Computed values

We ran HSE06 on r2SCAN geometries on an O atom (bonded to 1 In, 1 Ga and 1 Zn; 3.18 Å from the defect) at an O vacancy (charge 0; the missing O was bonded to 2 Ga and 1 Zn; nearest metals Ga at 1.6 Å, Zn at 1.6 Å, Ga at 1.7 Å, Zn at 3.1 Å and In at 3.3 Å) in InGaZnO4 in the amorphous state (remark: such values missed their lab check; a learned potential made the glass) and found that its ¹⁷O NMR quadrupolar coupling parameter C_Q is 5.86 MHz. When an O atom (bonded to 4 In; to 3 In without the defect; 2.73 Å from the defect) at an O vacancy holding two H (charge 0; as two H on metals; the missing O was bonded to 3 In; nearest metals In at 1.7 Å, In at 2.3 Å, In at 2.3 Å, In at 3.1 Å and In at 3.6 Å) in a-InGaZnO (In:Ga:Zn = 10:1:1) is calculated with HSE06 on r2SCAN geometries (remark: such values missed their lab check; a learned potential made the glass), the ¹⁷O NMR quadrupolar coupling parameter C_Q is 1.97 MHz. We ran r2SCAN on an O atom (bonded to 1 In, 2 Ga and 1 Zn; 3.71 Å from the defect) at interstitial H (charge +1; as a hydroxyl; nearest metals Zn at 2.3 Å, Ga at 2.5 Å, Zn at 2.5 Å, In at 2.6 Å and Zn at 2.9 Å) in a-InGaZnO (In:Ga:Zn = 1:1:4) (remark: such values missed their lab check; a learned potential made the glass; includes a lasting rearrangement of the glass) and found that its ¹⁷O NMR quadrupolar coupling parameter C_Q is 1.45 MHz and its ηQ is 0.58. We ran r2SCAN with semicore states on an O atom (bonded to 3 In and 1 Zn at 2.05 to 2.40 Å) in amorphous In-Ga-Zn oxide (In:Ga:Zn = 4:2:3) (defect-free, quenched sample 2) (remark: such values missed their lab check; a learned potential made the glass) and found that its ¹⁷O NMR quadrupolar coupling parameter C_Q is 4.57 MHz. When an O atom (bonded to 3 In and 1 Ga at 1.93 to 2.44 Å) in a-InGaZnO (In:Ga:Zn = 2:1:1) (pristine structure from quench run 4) is calculated with r2SCAN (remark: such values missed their lab check; a learned potential made the glass), the ¹⁷O NMR quadrupolar coupling parameter C_Q is -1.79 MHz and the ηQ is 0.73. When an O atom (bonded to 1 In and 3 Zn; 2.95 Å from the defect) at interstitial H (charge -1; as H on metal; nearest metals Zn at 1.6 Å, Zn at 1.7 Å, Zn at 2.9 Å, In at 2.9 Å and Ga at 3.0 Å) in a-InGaZnO (In:Ga:Zn = 5:1:3) is calculated with LAK on r2SCAN geometries (remark: such values missed their lab check; a learned potential made the glass; usually not the lowest form at this charge; the sign means little, as η is near 1), the ¹⁷O NMR quadrupolar coupling parameter C_Q is -1.76 MHz. When an O atom (bonded to 3 In and 1 Ga; 3.02 Å from the defect) at interstitial H (charge +1; as a hydroxyl; nearest metals In at 2.6 Å, Ga at 2.6 Å, In at 2.7 Å, Ga at 2.7 Å and Ga at 3.0 Å) in amorphous In-Ga-Zn oxide (In:Ga:Zn = 2:2:1) is calculated with r2SCAN (remark: such values missed their lab check; a learned potential made the glass), the ¹⁷O NMR quadrupolar coupling parameter C_Q is 2.55 MHz and the ηQ is 0.55. We ran LAK on r2SCAN geometries on an O atom (bonded to 1 Ga and 3 Zn; 3.01 Å from the defect) at an O vacancy holding one H (charge -1; as H on metal; the missing O was bonded to 1 In, 1 Ga and 1 Zn; nearest metals Zn at 1.5 Å, Ga at 1.6 Å, In at 2.4 Å, Ga at 3.1 Å and Zn at 3.3 Å) in a-InGaZnO (In:Ga:Zn = 1:3:2) (remark: such values missed their lab check; a learned potential made the glass; the structure isn't a minimum in HSE06; metals trap two of the electrons, and in HSE06 such forms are almost never as stable as charge +1) and found that its ¹⁷O NMR quadrupolar coupling parameter C_Q is -3.35 MHz.